Within r2SCAN+rVV10, the reaction [C5H14NSi]* + Hf(OiPr)4 → OiPr* + [C5H14NSi]Hf(OiPr)3* (Hf(OiPr)4 = tetraisopropoxohafnium) at a full inhibitor layer of (dimethylamino)trimethylsilane (bound by SiMe3(NMe2) → SiC5H14N* + ½ H2; 2.0 per nm²) on bare W(110) (1.48 nm² cell) is found to have an interatomic distance between the reacting hafnium and nitrogen atoms at the transition state of 2.37 Å, an interatomic distance between the reacting hafnium and oxygen atoms at the transition state of 2.78 Å and an interatomic distance between the reacting oxygen and tungsten atoms at the transition state of 2.27 Å.
The reaction Hf(NMe2)4 → Hf(NMe2)3* + NMe2* (Hf(NMe2)4 = tetrakis(dimethylamido)hafnium) at a full inhibitor layer of diethyl sulfide (bound by Et2S → C4H9S* + ½ H2; 2.7 per nm²), less one molecule per cell, on Cu (111), bare (lateral cell area: 1.48 nm²) was studied in r2SCAN+rVV10 (remark: an unconfirmed saddle; the inhibitors move aside, over an unknown barrier), where its interatomic distance between the reacting hafnium and nitrogen atoms at the transition state equals 3.05 Å, its interatomic distance between the reacting hafnium and copper atoms at the transition state equals 2.90 Å and its interatomic distance between the reacting nitrogen and copper atoms at the transition state equals 2.02 Å.
Within r2SCAN+rVV10, the reaction Hf(NEtMe)4 → Hf(NEtMe)3* + NEtMe* (Hf(NEtMe)4 = tetrakis(ethylmethylamido)hafnium) at a full inhibitor layer of trimethoxy(propyl)silane (bound by Si(nPr)(OMe)3 → SiC6H15O3* + ½ H2; 1.9 per nm²) on bare Ru(0001) (1.57 nm² cell) (remark: the inhibitors move aside, over an unknown barrier) is found to have an interatomic distance between the reacting hafnium and nitrogen atoms at the transition state of 3.34 Å and an interatomic distance between the reacting nitrogen and ruthenium atoms at the transition state of 2.13 Å.
The reaction N-H* + HfCpCl3 → N-Hf(C5H5)Cl2* + HCl (HfCpCl3 = trichloro(cyclopentadienyl)hafnium) at a full inhibitor layer of acetic acid (bound by AcOH + NH2* → C2H3O2* + NH3; 4.3 per nm²), less one molecule per cell, on amorphous Si3N4 with 4.3 NH2 and 4.3 NH per nm² (1.16 nm² cell) was studied in r2SCAN+rVV10 (remark: one patch of a glass that a learned potential made; the slab has a lower form), where its interatomic distance between the reacting hafnium and nitrogen atoms at the transition state equals 2.12 Å, its interatomic distance between the reacting nitrogen and hydrogen atoms at the transition state equals 1.61 Å, its interatomic distance between the reacting hafnium and chlorine atoms at the transition state equals 3.83 Å and its interatomic distance between the reacting hydrogen and chlorine atoms at the transition state equals 1.41 Å.